Simulation summary

r²SCAN+rVV10 gives a surface Al atom (bonded to 3 O, and to N of the adsorbate; 0.5 Å above the adsorbate-free surface's top heavy atom) beside reacted Ta(NMe2)5 (split into C8H24N4Ta (on Al and O) and C2H6N (on Al)) on bare α-Al2O3(0001) (coverage 0.73 per nm²) (remark: other products may be lower) a min. Al-O bond distance of 1.75 Å, a longest Al–O bond of 1.78 Å and a r(Al_surf–N_ads) of 1.84 Å.